Compound, Space group, Case, Method, Remark, Result, measured
HfTiN2O, "I4mm, No. 107", +1.6% biaxial strain in the (110) plane, PET-OMAD-S (machine-learned potential), -, "energy relative to the unstrained cell 8.511 meV/atom; mean in-plane stress, positive in tension 5.406 GPa", -
BeCd4Te5, I-4, -, DFT-r2SCAN, -, energy of formation -0.5 eV/atom, -
AgP2, "P21/c, No. 14", -, AM05, doubtful: it includes the strain energy of another functional's geometry, energy of formation 0.0 eV/atom, formation enthalpy -11 kcal/mol (298 K)
Rb2MgGeTe4, I-42m, -1.6% biaxial strain in the (100) plane, DFT (LDA), -, "energy relative to the unstrained cell 2.658 meV/atom; mean in-plane stress, positive in tension -0.834 GPa", -
MgCd2Zn2O5, "R3m, No. 160", -, DFT-PBEsol, -, shear modulus (Hill average) 28.14 GPa; Young's modulus (Hill average) 78.19 GPa; elastic constant C11 160.5 GPa; elastic constant C12 89.13 GPa; elastic constant C13 88.58 GPa, -
CsInS2, "I-4m2, No. 119", -, DFT-HSE06, -, energy of formation -1.0 eV/atom, -
Sn2ZrS2Se4, "P-3m1, No. 164", -, rVV10, -, energy of formation -0.8 eV/atom, -
W3ZnCd2Al6, Fmmm, -, DFT-HSE06, -, density of states within about 0.4 eV of the Fermi level 0.071 states/eV per atom; highest zone-centre vibration of the computed cell 379.3 cm⁻¹; energy of mixing from WZnAl2 and WCdAl2 in the I4/mmm structure 10.79 meV/atom, -
K2YBiSe4, "P2/m, No. 10", -, PET-OMat-S (machine-learned potential), -, bulk modulus 34 GPa, -
ZrTiSe4, "P2/m, No. 10", -1.5% biaxial strain in the (100) plane, HSE06+D3(BJ), -, calculated band gap 0.0 eV, -
PH2F3, "Cmcm, No. 63", at 1.5 GPa, HSE06+D3, -, longest distance from H to its first shell of neighbours 1.378 Å; change in volume -9.045 %, -
Cs3AuSeS, "R3c, No. 161", -, DFT-PBEsol, -, hole mass (harmonic mean over directions) 1.794 m_e; shear modulus (Hill average) 5.37 GPa; Young's modulus (Hill average) 14.53 GPa; elastic constant C11 23.40 GPa; elastic constant C12 13.11 GPa, -
Ti2IrAl3, "R-3m, No. 166", -, DFT-PBEsol, -, volume 15 Å³/atom, -
CaMnSe2O8, "C2/m, No. 12", -, DFT-PBEsol, -, lowest optical phonon at the zone centre (negative if imaginary) 50.99 cm⁻¹, -
Ca4NSbTe, "Cmcm, No. 63", -, DFT-r2SCAN, -, mean electron mass 0.31 m_e, -
LaCu4Pd, "F-43m, No. 216", -, vdW-DF2, -, density of states within about 0.2 eV of the Fermi level 0.588 states/eV per atom, -